PBEsol predicts that CuPt-ordered InGaAs₂ has a density of 5.455 g/cm³, a ⟨d_NN⟩ of 2.500 Å, a unit-cell parameter a of 4.155 Å, a lattice parameter c of 20.43 Å and a closest interatomic contact involving gallium of 2.448 Å.